DFT results

Crystal & Symmetry & Case & Functional & Surface energy [J/m2] \\
\hline
Pd₃Nb(0001) slab & P6₃/mmc & - & r2SCAN & 1.78 \\
NiTiGe(101) slab & Pnma & ISPIN = 1 & r2SCAN & 2.06 \\